DFT results

crystal  symmetry  case  functional  remark  result
Ge-Ge bond oxidation of Ge(GeH3)2(OH)-GeH3 (germanium cluster model) by H2O2 with HF in aqueous solution  -  3 extra waters included explicitly, relative to the preassociated etchant at 1 M, multistep oxidation path  ωB97M-V/SMD//B3LYP-D4  this method missed its lab check; the change with temperature is unreliable; ωB97M-V's barriers for Ge and SiGe are far above those from measured etch rates  overall free-energy barrier ΔG‡ (80 °C, largest climb from the reactants or any earlier minimum) 145.8 kJ mol⁻¹; log10 of the per-bond transition state theory rate in s⁻¹ at 80 °C with 1 M preformed etchant complex -8.7
Mg/Ti co-substituted wurtzite AlN with cation-site fractions of 8.33% Mg and 8.33% Ti  -  film orientation (0001), +3% biaxial strain, single quasi-random Al40Mg4Ti4N48 supercell, lowest unconstrained path located for switching 48 formula units  r²SCAN  not checked against measurements  ferroelectric switching barrier 64.9 meV per formula unit
P_Si + H near the HfO2/Si(001) interface  -  in the silicon, 3.1 Å away from interface 1 with HfO2, top (001) face  HSE06  one site in one model; a metastable level; its depth differs with its charge; this method missed its lab check  (+1/0) charge transition level above the Si VBM 0.08 eV
ZnBr2 (CdI2 type) on ZrSe2 as a parallel bilayer in the laterally shifted AbC BcA stacking  -  atomic planes listed from the bottom, A/B/C for anions, layers strained to share one in-plane unit cell  rev-vdW-DF2  not checked against measurements  electrostatic potential difference (vacuum above minus vacuum below) 60.6 mV; interlayer C-mode frequency (rigid-layer approximation) 11.8 cm-1; rigid-layer breathing mode frequency 29.7 cm-1
Si2H6 adsorbed on bare bixbyite Y2O3(111)  -  coverage 0.52 per nm², intact  rev-vdW-DF2//r2SCAN+rVV10  not checked against measurements; at best metastable, as a reacted form is lower in r2SCAN+rVV10  Ead (negative values indicate attraction to the surface) -1.14 eV
the aqueous cleavage of the Si-O bond of Si(OH)3-OSn(OH)3 (a cluster model of a silicate of Sn) by HF  -  3 further explicit waters, etchant at 1 mol/L, associative path  r2SCAN-D4/SMD//B3LYP-D4  this method missed its lab check; includes the metal's uptake of water; the metal may hold too few waters; forms with a further bridge, which can be much lower, were left out  ΔG_TS1 relative to the sum of the isolated reactants (Si–F bond making, T = 25 °C) -16.5 kJ mol⁻¹; Gibbs free energy at 25 °C of adduct intermediate Int1 referenced to the infinitely separated reactants -25.1 kJ mol⁻¹; free energy at 25 °C of the second activated complex (2 hydrogen transfers) relative to the sum of the individual reactant free energies -14.1 kJ mol⁻¹; relative Gibbs energy of the adduct INT2 (25 °C, separated reactants as zero) -43.5 kJ mol⁻¹; free energy at 25 °C of the third activated complex (cleavage of the Si-O bond) with the separated reactants taken as zero -27.5 kJ mol⁻¹
gallium zinc oxide (amorphous, 1 Ga per 5 Zn)  -  O atom (neighbours Zn at 1.91 Å (which has 4 O), Zn at 1.92 Å (4 O), Zn at 1.99 Å (5 O), Zn at 2.05 Å (4 O)), non-defective cell, melt-quench realization 6, spectrum broadened by 1 eV, photon energies calibrated using the experimental ZnO peak  r2SCAN with a full core hole  such values missed their lab check; a learned potential made the glass  X-ray absorption onset E_onset at the O K edge (0.25 Mb criterion) 532.01 eV; absorption-weighted mean photon energy ⟨E⟩ at the O K edge from 528 to 548 eV 539.05 eV; oxygen K-edge absorption peak energy (1st of 3 peaks) 534.3 eV; O K-edge absorption peak energy (2nd of 3 peaks) 540.5 eV; O K-edge XANES peak position (peak 3 of 3) 547.4 eV
hafnium nitride  Fm-3m, no. 225  Sb on the Hf site  RPBE on r2SCAN geometries  not checked against measurements  heat of solution of antimony (references: bulk Sb and bulk Hf) 6.84 eV
4H-silicon carbide  -  pair made of B on the C site and interstitial F, 4H polytype, charge +2, on the C site with 4 Si at 1.89 Å, atom: Si with 3 C at 1.82 to 1.83 Å and 1 F at 1.85 Å, 1.9 Å from the defect  HSE06 ΔSCF on r2SCAN geometries  such values missed their lab check; the frozen core may make Si's shifts 10 to 20% too large  Si 2p XPS chemical shift vs. the equivalent site in the defect-free crystal 1.99 eV; Si 2p core-level binding energy shift relative to the average over Si sites in the perfect crystal 2.01 eV
Pca2₁ ZrO2 with 12.5% Gd on cation sites and 6.25% F on anion sites  -  stress-free, single Zr28Gd4O60F4 special quasirandom structure, collective polarization reversal through the nonpolar tetragonal intermediate  r2SCAN+rVV10  this method missed its lab check; the tetragonal structure is distorted; real films switch at far lower fields  forward intrinsic coercive field (maximum-slope estimate from the switching path) 13.1 MV/cm; ideal coercive field from the steepest point of the switching energy profile, backward 7.7 MV/cm
clean Al(111)  -  ordered monolayer of the thiol C11H22S (R-SH → RS* + ½ H2, R = undec-10-enyl), 1-molecule cell, 3.63 molecules/nm²  optB88-vdW on rev-vdW-DF2 geometries  this kind of calculation missed its lab check; such changes were mostly too negative; noisy by about 0.05 eV; a thicker slab binds a little more weakly  work function change upon coating -0.53 eV
clean cubic TaN(100) in a distorted geometry  -  Cl atom (bonded to Mo, and to Ta of the surface; Cl-Mo 2.42 Å, Cl-surface Ta 2.40 Å) of intact adsorbed MoOCl4, areal coverage of 0.65 per square nanometer  PBEsol ΔSCF on r2SCAN+rVV10 geometries  its lab check passed, but had no case like this; the thin slab distorts; the surface is metastable, as it has a lower form; partly dissociated, with a bond stretched by over 18%; the slab is probably too thin, so it may be 0.4 eV off; at best metastable, as a reacted form is lower  Cl 2p3/2 core-level binding energy relative to EF (calibrated against one experimental peak) 199.38 eV